Computed values

At the DFT (LDA) level, orthorhombic TaW3S8 (tantalum tungsten sulfide) (Pmm2) (remark: doubtful) shows a density of states within about 0.4 eV of the Fermi level of 0.222 states/eV per atom. At the PBE+D3(BJ) level, CdI2-type MgI2 shows a lowest optical phonon at the zone centre (negative if imaginary) of 66.67 cm⁻¹.